{"formula": "Cs2BeGeTe4", "sg": "Fddd", "xc": "DD-r²SCANH with spin-orbit coupling", "computed band gap [eV]": 2.09}
{"formula": "Sr3PbSeS3", "sg": "P4/nmm", "xc": "G₀W₀@r²SCAN", "remark": "or more", "hole mass by G0W0, in the heaviest direction [mₑ]": 50}
{"formula": "ZnNi2O4", "sg": "I41/a", "xc": "r²SCAN+U", "volume [Å³ per atom]": 9.8}
{"formula": "Cu2SiO4", "sg": "I41/amd", "xc": "r²SCAN+U", "density [g/cm³]": 5.07, "energy above competing phases [meV/atom]": 52}
{"formula": "LiB12", "sg": "I-42m", "xc": "r²SCAN", "formation energy [eV per atom]": 0.01}
{"formula": "CsRbCdSnTe4", "sg": "Fdd2", "case": "temperature: 300, mass of: Rb, mass: 132.9", "xc": "Boltzmann equation in r²SCAN+rVV10, with Rb's mass set to 132.9", "share of the lattice thermal conductivity that is tunnelling between modes at 300 K by the Boltzmann equation in r2SCAN, with one element's mass changed [%]": 36.27, "share of the heat-carrying phonons' scattering that is by four-phonon collisions at 300 K by the Boltzmann equation in r2SCAN, with one element's mass changed [%]": 20.7, "free path beyond which half of the heat is carried at 300 K by the Boltzmann equation in r2SCAN, with one element's mass changed [nm]": 4.9, "lattice thermal conductivity along a at 300 K by the Boltzmann equation in r2SCAN, with one element's mass changed [W/(m K)]": 0.37, "lattice thermal conductivity along b at 300 K by the Boltzmann equation in r2SCAN, with one element's mass changed [W/(m K)]": 0.19, "lattice thermal conductivity along c at 300 K by the Boltzmann equation in r2SCAN, with one element's mass changed [W/(m K)]": 0.21}
{"formula": "LiSi2As3", "sg": "Cmc21", "case": "start: r²SCAN", "xc": "G₀W₀@r²SCAN", "least direct gap by G0W0 from r2SCAN [eV]": 2.26, "excess of the least direct gap over the band gap by G0W0 from r2SCAN [eV]": 0.32}
{"formula": "Ta2Nb2C3S2", "sg": "P-3m1", "xc": "r²SCAN+rVV10", "bulk modulus [GPa]": 116}
{"formula": "Cu2MgHfO4", "sg": "C2/m", "xc": "r²SCAN+U", "density [g/cm³]": 6.53, "energy above competing phases [meV/atom]": 46}
{"formula": "HgTi3O7", "sg": "Cc", "xc": "HSE", "formation energy [eV per atom]": -2.58}
{"formula": "Mg5SiSb2", "sg": "R-3m", "case": "temperature: 300, bands: hse06, carriers: electrons, doping: 19", "xc": "strained cells' levels (r²SCAN, without spin-orbit coupling)", "electrons' deformation potential [eV]": 2.5}
{"formula": "Si3B4O12", "sg": "P1", "xc": "r²SCAN+rVV10", "net magnetic moment [μB per atom]": 0.00}
{"formula": "SbTe2", "sg": "C2/m", "xc": "r²SCAN+rVV10", "formation energy [eV per atom]": -0.08}
{"formula": "CrVO4-type TiSiO4", "xc": "HSE", "computed least direct gap [eV]": 3.61, "density [g/cm³]": 3.55, "energy above competing phases [meV/atom]": 161}
{"formula": "PbHf3O8", "sg": "P2", "xc": "HSE", "net magnetic moment [μB per atom]": 0.00}
{"formula": "DyPtIn(30-32) surface", "sg": "P-62m", "xc": "r²SCAN", "surface energy [J/m²]": 1.23}
{"formula": "Sc3C4", "sg": "P2/c", "case": "(100) surface", "xc": "r²SCAN", "surface energy [J/m²]": 1.48}
{"formula": "Ag2HgCl4", "sg": "Cmmm", "xc": "HSE", "computed band gap [eV]": 2.21}
{"formula": "CdZn3S4", "sg": "P-43m", "xc": "r²SCAN", "bulk modulus [GPa]": 73}
{"formula": "TiSi3C4", "sg": "P3m1", "case": "(11-20) surface", "xc": "r²SCAN", "ionization potential [eV]": 4.87}
{"formula": "MoTe2", "sg": "R-3m", "case": "temperature: 600, bands: hse06, carriers: electrons, doping: 19", "xc": "strained cells' levels (r²SCAN, without spin-orbit coupling)", "electrons' deformation potential [eV]": 1.7}
{"formula": "Ca3Mg6Ge2Si3", "sg": "P63/m", "xc": "r²SCAN", "net magnetic moment [μB per atom]": 0.00}
{"formula": "MnAl2O4", "sg": "P4122", "xc": "Boltzmann equation in r²SCAN+U", "share of the lattice thermal conductivity that is tunnelling between modes at 300 K by the Boltzmann equation in r2SCAN+U [%]": 4.31, "mean width of the phonons, as a share of their frequency, at 300 K by the Boltzmann equation in r2SCAN+U [%]": 1.11}
{"formula": "tetragonal SiS2", "xc": "r²SCAN", "bulk modulus [GPa]": 30}